First-principles data

When AgCd2InS4 in Pmn2_1 is calculated with r2SCAN, the static dielectric constant is 9.1.